Calculated properties

Task: estimate the r²SCAN result for an In atom (neighbours O at 2.03, 2.13, 2.17 and 2.21 Å; H at 1.78 Å; nearest metal Zn at 3.01 Å; 1.78 Å from the defect) at an O vacancy holding one H (charge +1; as H on metal; the missing O was bonded to 3 In; nearest metals In at 2.0 Å, In at 2.1 Å, In at 2.3 Å, Zn at 3.1 Å and In at 3.1 Å) in InGaZnO₄ (amorphous) (remark: not checked against measurements; a learned potential made the glass; without the cell's charged background, about 0.2 eV higher per unit of positive charge; with the core hole its sign may differ).
Answer: initial-state In 1s binding-energy shift (relative to its element's mean in the defect-free film) 0.15 eV and initial-state In 1s binding-energy shift (relative to the same atom without the defect) 0.31 eV